With GGA-PBEsol, we obtain for the band of the O-H stretch of weakly hydrogen-bonded OH bonded to Si (the lower in wavenumber of 2 such; one mode per cell) at the reacting site before the step Zr-O-H* + HfCl4 → Zr-O-HfCl3* + HCl (earlier: ZrCl4 binds at O-H and loses Cl as HCl, then H2O replaces the grafted group's Cl with OH, releasing HCl (three times)) on (101) surface of α-cristobalite SiO$_{2}$ with 4.9 Q³ silanols/nm² (A$_{cell}$ = 1.6 nm²) (remark: not checked against measurements) an infrared intensity (per cell, field normal to the surface) of 14 km/mol.